{"formula": "CuAu-I ordered GaInAs2", "sg": "P-4m2, tetragonal", "case": "Re_Ga center, N↑ − N↓ equivalent to 1 μB at q = +1 and 0 μB at q = 0", "xc": "r2SCAN", "remark": "one charge would lose its carrier to a band; such values missed their lab check", "relaxation energy (charge +1, from the geometry of charge 0) [eV]": 0.06, "Huang Rhys factor (charge +1, from the geometry of charge 0)": 3.1, "effective phonon energy (charge +1, along the +1/0 configuration coordinate) [meV]": 18, "relaxation energy (charge 0, from the geometry of charge +1) [eV]": 0.06, "Huang Rhys factor (charge 0, from the geometry of charge +1)": 3.1, "effective phonon energy (charge 0, along the +1/0 configuration coordinate) [meV]": 18}
{"formula": "baddeleyite (ZrO2)", "case": "Be_Zr center, q = -2, point group C1", "xc": "PBEsol at r2SCAN's lattice", "mean distance from Be to 3 O neighbours (for the defect's Be) [Å]": 1.558}
{"formula": "diamond cubic Si", "case": "(In_Si + S_Si) complex, charge 0, spin 1/2, about C3v symmetry, nucleus: Si with 4 Si at 2.35 to 2.36 Å, 5.86 Å from the atom with the most spin, mean of 3 alike", "xc": "PBEsol on HSE06 geometries", "remark": "probably depends on the cell's size; the isotropic part lacks core polarization", "isotropic ²⁹Si hyperfine coupling a [MHz]": -18.8, "axial ²⁹Si hyperfine coupling b (A∥ = a + 2b) [MHz]": -0.28}
{"formula": "a-InGaZnO (In:Ga:Zn = 1:1:4)", "case": "Ga atom (bonded to 4 O; 2.61 Å from the defect) at interstitial H (charge -1; as a hydroxyl; nearest metals Ga at 2.4 Å, Ga at 2.6 Å, Ga at 2.6 Å, Zn at 2.7 Å and Zn at 2.8 Å)", "xc": "HSE06 on r2SCAN geometries", "remark": "such values missed their lab check; a learned potential made the glass; it may ionize in a larger cell; metals trap two of the electrons, and in HSE06 such forms are almost never as stable as charge +1; includes a lasting rearrangement of the glass; the sign means little, as η is near 1", "quadrupole coupling C_Q of ⁷¹Ga [MHz]": 10.2}
{"formula": "cubic HfC", "sg": "Fm-3m, cubic", "case": "vacancy-assisted Li migration, substitutional on the Hf site, paired with V_Hf", "xc": "PBEsol on r2SCAN geometries", "remark": "the same calculation in r2SCAN missed its lab check", "activation energy of diffusion at a fixed vacancy concentration [eV]": 2.16}
{"formula": "alpha-quartz SiO2", "sg": "P3221", "case": "vacancy of Si next to interstitial H, net spin 1 μB at charge 0 and 0 μB at charge -1, in a metastable form at charge -1", "xc": "r2SCAN", "remark": "this method missed its lab check", "transition level above valence band (0/-1) [eV]": 3.12, "transition level below conduction band (0/-1) [eV]": 3.48}
{"formula": "H_int in a-InGaSnZnO, In:Ga:Sn:Zn = 2:1:1:2", "case": "mean of the values at the individual sites", "xc": "HSE06 (relaxed in HSE06) + transition-state theory with r2SCAN prefactors", "remark": "a learned potential made the glass; not checked against measurements; only 9 of 18 sites gave a value; in r2SCAN it would probably ionise first at some sites; a larger cell would probably lower r2SCAN's barrier at most sites", "log10 of the lowest-barrier hop's rate per second (charge -1, from H on metal to a hydroxyl, at 100 °C)": -1.2, "log10 of the lowest-barrier hop's rate per second (charge -1, from H on metal to a hydroxyl, at 250 °C)": 2.9, "log10 of the lowest-barrier hop's rate per second (charge -1, from H on metal to a hydroxyl, at 400 °C)": 5.3}
{"formula": "monoclinic Al7BN8", "sg": "Cm, monoclinic", "case": "Ca_B center, chemically ordered alloy", "xc": "r2SCAN", "distance from the Ca atom to its nearest neighbour, N (charge 0) [Å]": 2.23, "displacement of the Ca atom from the lattice site (charge 0) [Å]": 0.13, "distance from the Ca atom to its nearest neighbour, N (charge -1) [Å]": 2.24, "displacement of the Ca atom from the lattice site (charge -1) [Å]": 0.19}
{"formula": "aqueous oxidation of the Si-H bond of SiH(CH3)2-H (a cluster model of hydrogen-rich SiC or SiCO) by HO2⁻", "case": "oxidation in a single elementary step, 1 molar etchant, 3 more waters included explicitly", "xc": "LC-ωPBE-D3(BJ)/SMD//B3LYP-D4", "remark": "this method missed its lab check", "Gibbs energy barrier at 25 °C (largest rise from the reactants or any minimum reached first) [kJ/mol]": 112.5, "log10 of the Eyring rate per bond in s⁻¹ (25 °C, 1 mol/L of etchant)": -6.9}
{"formula": "a-InGaZnO (In:Ga:Zn = 3:2:1)", "case": "O atom (bonded to 1 In and 2 Ga at 1.85 to 2.17 Å), melt-quench model no. 7, without defects", "xc": "HSE06 on r2SCAN geometries", "remark": "such values missed their lab check; a learned potential made the glass", "quadrupole coupling C_Q of ¹⁷O [MHz]": 5.57}
{"formula": "the reaction Mo(C6H6)* + O* → Mo* + cyclo[CH(O)CHCHCHCHCH]* on Mo(110)", "xc": "harmonic transition-state theory on optB88-vdW//rev-vdW-DF2", "remark": "the same calculation in rev-vdW-DF2 missed its lab check on barriers; an adsorbate's ring lies on the surface, and has nearly left its metal; only an estimate, as no saddle converged", "log10 of the forward rate constant in s⁻¹ (200 °C, per site at unit coverages)": -8.3, "log10 of the forward rate constant in s⁻¹ (300 °C, per site at unit coverages)": -4.7, "log10 of the forward rate constant in s⁻¹ (400 °C, per site at unit coverages)": -2.1}
{"formula": "polar orthorhombic (Pca21) Hf0.5Zr0.5O2 with Sr on 3.12% of the cation sites and compensating vacancies on 1.56% of the O sites", "case": "epitaxially strained to the (111) plane of the polar phase at -2% biaxial strain, in its own lowest-energy orientation, single Zr16Hf15SrO63 SQS", "xc": "LDA", "remark": "not checked against measurements", "energy relative to the polar Pca21 film [meV per formula unit]": 0.0}
{"formula": "homogeneous gas-phase protolytic reaction between Al(CH3)(NH2)2 and NH3 producing Al(NH2)3 and CH4", "xc": "transition-state theory with Eckart tunneling on ωB97M-V//ωB97X-D3(BJ)", "remark": "this method missed its lab check on rates", "log10 of the rate constant in cm³ molecule⁻¹ s⁻¹ (100 °C, high-pressure limit)": -20.2, "log10 of the rate constant in cm³ molecule⁻¹ s⁻¹ (200 °C, high-pressure limit)": -18.8, "log10 of the rate constant in cm³ molecule⁻¹ s⁻¹ (300 °C, high-pressure limit)": -17.8, "log10 of the rate constant in cm³ molecule⁻¹ s⁻¹ (400 °C, high-pressure limit)": -17.1}
{"formula": "SiH2I2 adsorbed on Ni/Si-terminated NiSi(111) precovered with 8.6 CO per nm²", "case": "1.16 nm² cell", "xc": "optB88-vdW//rev-vdW-DF2", "remark": "the same calculation in rev-vdW-DF2 missed its lab check on clean surfaces; the surface itself rearranges; it may split as it lands; an adsorbed state may be short-lived; the clean surface was searched harder than the layer; it binds differently on the clean surface", "change in adsorption energy from the clean surface (positive if weaker) [eV]": 0.13}
{"formula": "hafnon (HfSiO4)", "case": "Rh_Si center", "xc": "DD-RSH-CAM", "zero phonon line (electron capture at charge 0) [eV]": 4.80, "relaxation energy (electron capture at charge 0) [eV]": 1.08, "mean phonon energy (electron capture at charge 0) [meV]": 83, "classical barrier to nonradiative capture (electron capture at charge 0) [eV]": 3.19, "emission peak if radiative (electron capture at charge 0) [eV]": 3.72, "emission width at 300 K (electron capture at charge 0) [eV]": 0.73}
{"formula": "amorphous In-Ga oxide (In:Ga = 1:2)", "case": "O atom (bonded to 1 In and 3 Ga at 1.85 to 2.50 Å), defect-free, quenched sample 3", "xc": "HSE06 on r2SCAN geometries", "remark": "such values missed their lab check; a learned potential made the glass; the sign means little, as η is near 1", "quadrupole coupling C_Q of ¹⁷O [MHz]": -2.77}